DFT results

[r2SCAN+rVV10] CsNa2As (space group Pmmn), (011) slab: ionisation energy = 2.23 eV
[DFT (r2SCAN)] KGd2Ru8Si4As4 (space group P4/mmm): mean atomic volume = 20.5 A^3/atom
[hybrid DFT (HSE06)] Mg2CdO3 (space group C2/m): computed E_gap = 3.65 eV
[r2SCAN+rVV10] Zr3Pd3CdAs2 (space group Imm2): computed E_gap = 0.11 eV
[r2SCAN+rVV10] Bi4Te3Se3 (space group R3m): net magnetic moment μ = 0.00 μB per atom
[DFT (r2SCAN)] BaB2C5H2 (space group C2/m): ρ_calc = 2.64 g/cc, energy relative to competing phases = 101 meV/atom, atomisation energy per atom = 5.91 eV/atom, total density of states (TDOS) at EF = 0.00 per eV per atom
[DFT (r2SCAN)] BaHgSe2 (space group Cmc21): net magnetic moment μ = 0.00 μB per atom
[DFT (r2SCAN)] Ge11Si5O32 (space group P-4): formation enthalpy = -2.13 eV/atom
[DFT (r2SCAN)] BiOSe (space group I4/mmm): formation enthalpy = -0.83 eV/atom
[DFT (r2SCAN)] KTi3Nb2N6 (space group P-3m1): weighted surface energy of the Wulff shape = 0.90 J/m², largest {hkl} Wulff area fraction = 51 %, flatness of the crystal's equilibrium form = 2, elongation of the equilibrium morphology = 1, degree of sphericity of the equilibrium crystal habit = 0.78, formation energy of a 5-nanometer particle = -1.355 eV/atom
[hybrid DFT (HSE06)] Na3SeF (space group Pm-3m): mean atomic volume = 18.2 A^3/atom
[DFT (r2SCAN)] RbLaZr7O16 (space group R3): computed E_gap = 4.50 eV